DFT results

| compound | system | theory | remark | total net spin on gallium atoms [electrons] | total net spin on oxygen atoms [electrons] | total net spin on scandium atoms [electrons] | total net spin on zirconium atoms [electrons] |
|---|---|---|---|---|---|---|---|
| monoclinic ZrO2 | substitutional gallium impurity at the zirconium site next to a substitutional scandium impurity at the zirconium site, charge state -1, total spin 1/2, approximate point group C1 | r²SCAN on HSE06 geometries | this charge is never the stable one | -0.01 | 1.04 | -0.01 | -0.02 |